First-principles data

With PBEsol on HSE06 geometries, we obtain for the point defect Cr_Zn in wurtzite ZnO (#186) (charge +2, spin 1, about C3v symmetry, nucleus: Zn with 4 O at 1.93 to 2.13 Å, 3.27 Å from the atom with the most spin, mean of 3 alike) a C_Q(⁶⁷Zn) of 26.9 MHz and a Voronoi spin population of the atom of 0.005 electrons.